First-principles data

InGaZnO4 (amorphous, quench rate = 3 K/ps), Zn atom (bonded to 4 O at 1.92 to 2.39 Å), quenched structure 1, no defects; LAK on r2SCAN geometries (remark: such values missed their lab check; a learned potential made the glass); ⁶⁷Zn quadrupolar coupling constant C_Q 37.5 MHz